Simulation summary

HfTa5C4 (space group C2/m), (001) surface, ending in Ta over Ta and C | r2SCAN | vacuum work function: 3.93 eV
CoNi3Si8 (space group #221), (110) facet, outermost layer CoNiSi4, subsurface Ni2Si4 | r2SCAN | vacuum work function: 4.90 eV
Ti3ZnC (space group Pm-3m), (110) surface, ending in 2 Ti over TiZnC | r2SCAN | vacuum work function: 3.25 eV
GdPdZn (space group #189), (10-10) facet, outermost layer GdPdZn, subsurface Zn | r2SCAN | vacuum work function: 3.26 eV
Y2Co2Cu (space group Immm), (001) surface, ending in Y over Co2Cu | r2SCAN | vacuum work function: 2.60 eV
ordered FeSe1.5S0.5 (space group #6), (100) facet, outermost layer Se, subsurface Fe | r2SCAN | vacuum work function: 5.41 eV
LiYbCu2P2 (space group #164), (0001) facet, outermost layer a half layer of Li, subsurface Cu | r2SCAN | vacuum work function: 3.40 eV
BaRu4Sb12 (space group #204), (211) facet, outermost layer Sb, subsurface Sb and Sb | r2SCAN | vacuum work function: 4.77 eV
CaNi5Si2 (space group Immm), (011) surface, ending in half a plane of Ca over Ni | r2SCAN | vacuum work function: 2.84 eV
ZrV6P4 (space group P-6m2), (20-21) surface, ending in VP over 3 V | r2SCAN | vacuum work function: 3.94 eV
MnCo3Al2 (space group P-3m1), (10-11) surface, ending in Mn2Al over 3 Co | r2SCAN | vacuum work function: 4.11 eV
Sc3PdPt2In3 (space group #189), (11-20) facet, outermost layer 2 Sc, subsurface In | r2SCAN | vacuum work function: 3.81 eV
Ru2Si (space group #62), (100) facet, outermost layer Ru, subsurface Ru and Si | r2SCAN | vacuum work function: 4.43 eV
TbIrSi (space group #62), (100) facet, outermost layer a half layer of Tb, subsurface Ir, Si, Si, Ir, 2 Tb and Ir | r2SCAN | vacuum work function: 2.42 eV
Ti2C (space group #227), (110) facet, outermost layer Ti2C, subsurface Ti2C | r2SCAN | vacuum work function: 2.87 eV